We ran PBEsol on B2Co3Sm (space group P6/mmm, No. 191) and found that its a is 5.048 angstrom, its c-axis length is 2.892 angstrom, its ρ is 9.075 g/cm^3, its mean NN distance is 2.193 angstrom, its d_min(Sm–first shell) is 2.892 angstrom and its distance from Sm to its farthest first-shell neighbor is 2.915 angstrom. In experiments on it, a = 5.11 Å (298 K).
When HfMn2Zn3 (space group P4/mmm, No. 123) is calculated with PBEsol (remark: not the ground state), the K0 is 117 GPa.
When B2GaIn4P7 (space group Imm2, No. 44) is calculated with HSE12, the calculated band-gap energy is 1.2 eV.
We ran r²SCAN+SOC on BaHg4Y2 (space group Immm, No. 71) (remark: doubtful: it includes the strain energy of another functional's geometry) and found that its formation energy per atom is -0.6 eV per atom.
When anti-Ruddlesden–Popper Bi2Ca4O (+2.4% [001]/[100] shear strain) is calculated with vdW-DF-C09, the CBM effective mass is 0.19 m₀.
We ran r2SCAN on C3Ca2HgN6 (space group C2/m, No. 12) and found that its CBM effective mass is 1.33 m₀.
When Nb12O33W (space group C2, No. 5) is calculated with HSE06, the calculated lowest direct band-gap energy E_dir is 3.653 eV.
When LaFeO3 (space group Pnma) is calculated with PBEsol, the total magnetic moment per atom is 0.6 μ_B/atom. Experimentally, it has a saturation moment per atom of 0.0088 μB (orthorhombic perovskite, single crystal, in a saturating field, weak ferromagnetic moment of canted antiferromagnet, bulk).
When carbon disulfide (space group P4_2/mnm, No. 136) (at 4 gigapascals) is calculated with r²SCAN+D3(BJ), the calculated band-gap energy is 2.2 eV.
When In2MgSe2Te2 (space group C2, No. 5) is calculated with PET-MAD-S 1.6 (machine-learned potential), the formation energy per atom is -0.8 eV per atom.
When BiP3Y4 (space group Pm-3m, No. 221) (at 0.5 gigapascals) is calculated with PBEsol, the volume is 24 A^3/atom.
When CoCrO6Tl (space group P312, No. 149) is calculated with SOGGA, the formation energy per atom is -1.2 eV per atom.
When O6SrTeZr (space group P312, No. 149) is calculated with PBEsol, the frequency of the lowest Γ-point optical mode (negative values denote imaginary frequencies) is 85.22 cm-1.
When Mn2Pt10AsP (space group I4/mmm) (spins alternating (101) planes) is calculated with PBEsol, the average DOS within approximately ±0.4 eV of the Fermi level is 0.591 states/eV per atom, the largest atomic spin magnetic moment is 3.975 μB and the energy difference ΔE with respect to the ferromagnetically initialised state is 86.60 meV per Mn atom.
When Cl6GaRb2Tl (space group P4/mmm, No. 123) is calculated with TPSS, the average DOS within approximately ±0.2 eV of the Fermi level is 0.166 states/eV per atom.
When SrCaSe4 (space group Imma) is calculated with r2SCAN, the average DOS within approximately ±0.4 eV of the Fermi level is 0.334 states/eV per atom.
When CN2Si (space group Pmn2_1, No. 31) is calculated with RPA@r²SCAN, the formation energy per atom is 0.0 eV per atom.
We ran PBEsol+DMFT on ZrNiGe (space group Pnma) (+3% uniaxial strain along [100], other dimensions held) and found that its maximum long-time d-shell magnetic moment in the paramagnetic phase is 0.052 μB, its max. instantaneous d moment is 1.016 μB and its m*/m_band is 1.175.
When C9H5N (space group P-1, No. 2) (+3% (010) biaxial strain) is calculated with r²SCAN+rVV10, the total energy per atom referenced to zero strain is 2.311 meV/atom and the average in-plane stress (tensile positive) is 1.068 GPa.
When AgAlMg2S4 (space group Aem2, No. 39) is calculated with LDA (remark: doubtful: it includes the strain energy of another functional's geometry), the formation energy per atom is -1.2 eV per atom.
When BiFeO6Y2 (space group R3, No. 146) is calculated with HSE06 (remark: not the ground state), the total magnetic moment per atom is 0.5 μ_B/atom.
When C2H4O2SSe (space group Pc, No. 7) (uniaxial [010] strain of -2%) is calculated with DD-PBE0, the calculated band-gap energy is 6.0 eV.
When Hf3SnSe7Te (space group P3m1) (+0.8% biaxial strain in the (0001) plane) is calculated with r²SCAN+rVV10, the total energy per atom referenced to zero strain is 1.361 meV/atom and the average in-plane stress (tensile positive) is 1.024 GPa.
We ran PBEsol on BiCs3CuRb2Sb (space group R3m, No. 160) (at 2 gigapascals) and found that its hole eff. mass (directional harmonic avg.) is 0.884 m₀.